At the hybrid DFT (HSE06) level, Fr$_6$H$_2$Br$_3$F [#8] shows a formation enthalpy of -1.38 eV atom⁻¹.
At the DFT (PBEsol) level, SrFeO$_6$I [#149] (remark: not the ground state) shows a second-order elastic constant C$_{44}$ of 39.92 GPa, a max. atomic spin moment m$_s$ of 3.889 μB, a Poisson's ratio from the Hill-averaged bulk and shear moduli of 0.307, a polycrystalline longitudinal elastic wave velocity v$_l$ of 5.535 km/s, a S-wave velocity of the polycrystalline material of 2.919 km/s and a θ$_D$^el of 404.5 K.